Computed values

β-trisilicon tetranitride [No. 176], C at the N position (site 1 of 2), 3.12% C substitution; PBEsol; net spin moment of the cell: 1 μB; largest spin moment on one atom: 0.347 μB
WMoTe4 [P-6m2], Fe substituting for W, 1 in 4; rev-vdW-DF2; net spin moment of the cell: 2.003 μB; largest spin moment on one atom: 1.976 μB
CdCr2S4 [I41/amd], Fe substituting for Cd, 1 in 4; r²SCAN; net spin moment of the cell: 28 μB; largest spin moment on one atom: 3.419 μB
Sc₄Y₂O₉ [No. 146], N at the O position (site 3 of 5), 11.1% N substitution; PBEsol; net spin moment of the cell: 1 μB; largest spin moment on one atom: 0.581 μB
Sc₂CSe [No. 160], neutral vacant Sc site (7-fold site), supercell of 28 atoms; PBEsol; net spin moment of the cell: 3 μB; largest spin moment on one atom: 1.043 μB
Cu₂ZnO₄ [No. 70], neutral antisite Cu on the Zn sublattice, supercell of 28 atoms; PBE; net spin moment of the cell: 1 μB; largest spin moment on one atom: 0.408 μB
Si2N2O [Cmc21], Ga substituting for Si, 1 in 12; PBE (remark: doubtful); net spin moment of the cell: 0.193 μB; largest spin moment on one atom: 0.032 μB
Ga2ScInO6 [R3], neutral Sc vacancy, 40-atom cell; r²SCAN; net spin moment of the cell: 3 μB; largest spin moment on one atom: 0.503 μB
AlB₃N₄ [No. 115], Hg at the B position (site 2 of 2), 16.7% Hg substitution; r²SCAN (remark: doubtful: the moment doesn't fit the electron count, so bands are partly filled on this k-mesh); net spin moment of the cell: 0.675 μB; largest spin moment on one atom: 0.113 μB
InGa₃Al₂N₆ [No. 6], neutral vacant Ga site (site 1 of 3), supercell of 24 atoms; PBEsol (remark: doubtful: two programs disagree under PBEsol); net spin moment of the cell: 2.999 μB
zinc-blende germanium carbide [No. 216], P at the C position, 1 of 16 replaced; PBE (remark: doubtful); net spin moment of the cell: 0.110 μB; largest spin moment on one atom: 0.003 μB
Na2ZnS2 [Ibam], neutral Zn vacancy, 30-atom cell; PBEsol (remark: doubtful: the moment doesn't fit the electron count, so bands are partly filled on this k-mesh); net spin moment of the cell: 1.651 μB; largest spin moment on one atom: 0.282 μB
CaMgFeH₆ [No. 216], In at the Fe position, 1 of 4 replaced; mBJ (remark: doubtful); net spin moment of the cell: 0.993 μB; largest spin moment on one atom: 0.256 μB
Mg4Ta2Se9 [P-3c1], neutral Mg vacancy (site 1 of 2), 30-atom cell; LAK (remark: doubtful: the moment doesn't fit the electron count, so bands are partly filled on this k-mesh); net spin moment of the cell: 1.114 μB; largest spin moment on one atom: 0.104 μB
HfC [P63mc], neutral C vacancy (site 2 of 2), 32-atom cell; PBE (remark: doubtful: the moment doesn't fit the electron count, so bands are partly filled on this k-mesh); net spin moment of the cell: 1.435 μB; largest spin moment on one atom: 0.077 μB
KO₃Cl phase II [No. 160], neutral vacant Cl site, supercell of 45 atoms; PBEsol; net spin moment of the cell: 1 μB; largest spin moment on one atom: 0.273 μB
CuAlNBr [No. 24], neutral vacant Cu site, +1.6% biaxial epitaxial strain on (001) (ordered-phase indexing), 32-atom simulation cell; PBEsol (remark: doubtful: the moment doesn't fit the electron count, so bands are partly filled on this k-mesh); net spin moment of the cell: 0.558 μB; largest spin moment on one atom: 0.123 μB
In2GaAlO6 [P-6m2], Pb substituting for In, 1 in 6; r²SCAN; net spin moment of the cell: 0.960 μB; largest spin moment on one atom: 0.254 μB
GaAlO₃ [No. 155], neutral vacant Ga site, supercell of 40 atoms; PBEsol+D3(BJ); net spin moment of the cell: 3 μB; largest spin moment on one atom: 0.427 μB
W₄S₃Se₄Te [No. 156], Bi at the Se position (site 3 of 4), 1 of 12 replaced; r2SCAN+rVV10; net spin moment of the cell: 0.990 μB; largest spin moment on one atom: 0.238 μB
ordered Ge₁.₅Si₁.₅N₄ [No. 9], neutral vacant N site (site 4 of 8), supercell of 28 atoms; LDA; net spin moment of the cell: 1 μB; largest spin moment on one atom: 0.306 μB
ordered Sc₀.₅Al₀.₅N [No. 160], Si at the N position (next to 3 Al and 1 Sc), 1 of 14 replaced; WC; net spin moment of the cell: 1 μB; largest spin moment on one atom: 0.573 μB
SnSSe [No. 164], P at the Se position, (0001) biaxial strain ε∥ = -0.8% (ordered-cell indexing), 1 of 8 sublattice sites; LDA (remark: doubtful: the moment doesn't fit the electron count, so bands are partly filled on this k-mesh); net spin moment of the cell: 0.778 μB; largest spin moment on one atom: 0.283 μB
In₃Ga₂AlN₆ [No. 8], Hg at the Ga position (site 1 of 2), 1 of 6 replaced; r2SCAN+rVV10; net spin moment of the cell: 1 μB; largest spin moment on one atom: 0.222 μB